Calculated properties

crystal & symmetry & case & functional & result \\
\hline
SbO(AsO₄) & C2/c, monoclinic & ISPIN = 1 & r2SCAN+rVV10 & computed band-gap energy 2.9 eV \\
Bi2TaO5 & Immm & - & r2SCAN+rVV10 & atomic volume 16 Å³/atom \\